First-principles data

1. reconstructed clean monoclinic HfO₂(001) after O → 2 F replacement at a density of 0.9 per nm², recoil ejection of F from the surface, kick along the outward normal to the F atom, which has 2 F-Hf bonds to the surface and is outermost, 1.06 nm² cell at 0 K, one trajectory after a recoil of 8.717 eV: r2SCAN molecular dynamics (remark: the fragment may still share charge with the slab where its flight was stopped) kinetic energy of the F along the normal (at 5.85 fs) 7.65 eV, kinetic energy of the F along the normal (at 12.29 fs) 5.89 eV, kinetic energy of the F along the normal (at 18.37 fs) 4.61 eV, kinetic energy of the F along the normal (at 26.67 fs) 3.47 eV, kinetic energy of the F along the normal (at 36.1 fs) 2.68 eV, kinetic energy of the F along the normal (at 46.57 fs) 2.23 eV